First-principles data

r²SCAN + T-matrix and Boltzmann transport predicts that Sb at the Se position in zinc-blende ZnSe (charge state -1, free-carrier scattering neglected, defect concentration 1 × 10²⁰ cm⁻³) (remark: this method missed its lab check on dopants that give free carriers; the defect's scattering is probably a little low; the change in the bonds probably reaches beyond the atoms calculated) has a mean phonon-defect scattering rate from the force-constant change alone (0.5 THz) of 0.0095 ns⁻¹, a mean phonon-defect scattering rate from the force-constant change alone (1 THz) of 0.23 ns⁻¹, a mean phonon-defect scattering rate from the force-constant change alone (1.5 THz) of 3.7 ns⁻¹, a mean phonon-defect scattering rate from the force-constant change alone (2 THz) of 31 ns⁻¹ and a mean phonon-defect scattering rate from the force-constant change alone (3 THz) of 29 ns⁻¹.